Calculated properties

- Ta2CN (Cmc21, no. 36): WC density of states within about 0.2 eV of the Fermi level 0.518 states/eV per atom
- TaCuZn2 (P4mm, no. 99), (110)-oriented surface, 4.0 Å thick film: r2SCAN+D3(BJ) density of states within about 0.2 eV of the Fermi level 0.562 states/eV per atom
- YAsTe (P4/nmm, no. 129): HISS density of states within about 0.4 eV of the Fermi level 0.246 states/eV per atom
- ZnGa2S2Te2 (P1, no. 1): PBEsol0 computed widest gap near the Fermi level 2.982 eV, computed gap between filled and empty levels 2.982 eV
- antiperovskite Ce3AlC: GGA-PBEsol lattice constant a 4.854 Å
- La2ZnN2 (I4/mmm, no. 139), phosphorus-for-nitrogen substitution, 1 out of 10: SOGGA density of states within about 0.4 eV of the Fermi level 0.347 states/eV per atom
- Y2Zn4GaAl3 (P-4m2, no. 115), cadmium-for-gallium substitution, 1 out of 4: HSE06 hybrid DFT density of states within about 0.4 eV of the Fermi level 0.229 states/eV per atom
- ScIrAl2, (001) film, about 14 Å thick (on the ordered crystal's own axes), with Si for the outermost Al: HLE17 density of states within about 0.2 eV of the Fermi level 0.555 states/eV per atom
- La2IrIn8 (P4/mmm, no. 123), neutral indium-on-lanthanum antisite defect, 33-site supercell, all Δμ = 0 relative to the elemental phases: r2SCAN+SOC (remark: doubtful: it includes the strain energy of another functional's geometry) formation energy 3.24 eV
- Ag9Cu (P4/mmm, no. 123), (110)-oriented surface, 6.1 Å thick film: GGA-PBEsol work function 4.53 eV
- Ru2PtNiAl4 (P4mm), (110) surface, 10.6 Å film: DFT-LDA computed band gap 0.00 eV
- InGaAl3Sb5 (Cm): rMGGAC computed widest gap near the Fermi level 1.615 eV, computed gap between filled and empty levels 1.615 eV
- NiF5 (C2/c, no. 15): r2SCAN+D3(BJ) net magnetic moment 0.17 μB/atom
- Rb3O4F (I4/mmm), (100) surface, 8.1 Å film: r2SCAN+D3(BJ) work function 3.73 eV
- LaY4Ag (P4/mmm, no. 123), palladium-for-silver substitution, 1 out of 4: r2SCAN meta-GGA substitution energy -1.11 eV
- PtNi2Cu5 (I4/mmm, no. 139), (100)-oriented surface, 9.0 Å thick film: HSE06 hybrid DFT computed band gap 0.00 eV